Calculated properties

## the gas-phase dissociation AlH(NEtMe) → AlH + NEtMe
PBE0-D3(BJ)//ωB97X-D3(BJ) results
remark: not checked against measurements
0 K bond dissociation energy: 2.49 eV

## gas-phase dissociation W(CO)4(CNMe) → W(CO)3(CNMe) + CO, CNMe: methyl isocyanide
PBE0-D3(BJ)//ωB97X-D3(BJ) results
remark: not checked against measurements
0 K bond dissociation energy: 2.03 eV

## homolytic cleavage of the Ca–S bond in gaseous CaS
B2GP-PLYP-D3(BJ)//ωB97X-D3(BJ) results
remark: not checked against measurements
0 K bond dissociation energy: 3.19 eV

## the gas-phase dissociation InMe(SH) → InMe + SH
ωB97M-V//ωB97X-D3(BJ) results
remark: not checked against measurements
0 K bond dissociation energy: 1.83 eV

## the gas-phase dissociation CF3NF2 → NF2CF2 + F, parent molecule: pentafluoromethylamine
CCSD(T)//ωB97X-D3(BJ) results
remark: not checked against measurements
0 K bond dissociation energy: 5.41 eV

## the gas-phase dissociation SnMe2(NH2)2 → SnMe2(NH2) + NH2
B2GP-PLYP-D3(BJ)//ωB97X-D3(BJ) results
remark: not checked against measurements
0 K bond dissociation energy: 3.18 eV

## the gas-phase dissociation InH2(NHMe) → InH(NHMe) + H
ωB97M-V//ωB97X-D3(BJ) results
remark: not checked against measurements
0 K bond dissociation energy: 3.10 eV

## the gas-phase dissociation SiMe3(NEtMe) → SiMe2(NEtMe) + CH3
r2SCAN-D4//ωB97X-D3(BJ) results
remark: not checked against measurements
0 K bond dissociation energy: 3.52 eV

## reaction ZrOBr2(g) → ZrBr2(g) + O(g)
r2SCAN-D4//ωB97X-D3(BJ) results
remark: not checked against measurements
0 K bond dissociation energy: 7.58 eV

## gas-phase Rh(CO)(NO) fragmentation yielding Rh(NO) and CO
PBE0-D3(BJ)//ωB97X-D3(BJ) results
remark: not checked against measurements
0 K bond dissociation energy: 2.06 eV

## gas-phase Ru(CO)3(PH3) fragmentation yielding Ru(CO)2(PH3) and CO
B2GP-PLYP-D3(BJ)//ωB97X-D3(BJ) results
remark: not checked against measurements
0 K bond dissociation energy: 1.93 eV

## reaction Al(SiCl3)Cl2(g) → Al(SiCl3)Cl(g) + Cl(g)
PBE0-D3(BJ)//ωB97X-D3(BJ) results
remark: not checked against measurements
0 K bond dissociation energy: 4.80 eV